Task: estimate the HSE06 ΔSCF on r2SCAN geometries result for carbon on the oxygen site adjacent to nitrogen on the oxygen site in monoclinic ZrO2 [P2_1/c, no. 14] (charge +1, on the O site with 3 Zr at 2.05 to 2.16 Å, atom: Zr with 5 O at 2.11 to 2.18 Å, 1 N at 2.15 Å and 1 C at 2.34 Å, 2.2 Å from the defect) (remark: such values missed their lab check, which had only other elements; less sure, as charge may have moved towards the hole).
Answer: Zr 3d core-level shift relative to the perfect crystal -0.78 eV